compound & symmetry & system & theory & result \\
\hline
Sr$_2$MnReO$_6$ (strontium manganese rhenium oxide) & Fm$\bar{3}$m & - & r2SCAN+U & volume per atom 12.9 Å³ per atom \\
V-W compound V$_4$W$_3$ & I4/mmm & - & r2SCAN & volume per atom 14.3 Å³ per atom \\
Sc5Mg3Ru2Cd2 & F-43m & no spin & r2SCAN & E$_f$ -0.31 eV per atom \\
BaAl$_2$SiS$_6$ & P1 & - & r2SCAN+rVV10 & net spin moment 0.00 μ_B/atom \\
LaMg$_2$H$_7$ (lanthanum magnesium hydride) & P4$_1$2$_1$2 & - & r2SCAN & E$_f$ -0.43 eV per atom \\
NaCaFe$_4$P$_4$ (sodium calcium iron phosphide) & Cmmm & - & r2SCAN+rVV10 & mass density 4.79 g/cm³; E$_{coh}$ per atom 4.31 eV per atom; Fermi-level density of states 0.406 per eV per atom \\
Li$_3$FeAl$_2$O$_6$ (lithium iron aluminum oxide) & C2/m & - & r2SCAN+U & mass density 3.73 g/cm³; E$_{compound}$ − E$_{competing}$ phases 22 meV atom⁻¹ \\
ordered In$_{0.5}$Al$_{1.5}$Te$_3$ & Cm & - & r2SCAN & volume per atom 38.5 Å³ per atom \\
orthorhombic Ca$_2$Si & Pnma & - & r2SCAN+rVV10 & volume per atom 27.2 Å³ per atom \\
Ca2LaPTe2 & P-3m1 & - & HSE06 & calculated band gap 1.43 eV \\
LaAs (lanthanum arsenide) & Cmcm & - & PBE & net spin moment 0.00 μ_B/atom \\
IrSbTe & P2$_1$3 & - & PBE & E$_f$ -0.39 eV per atom \\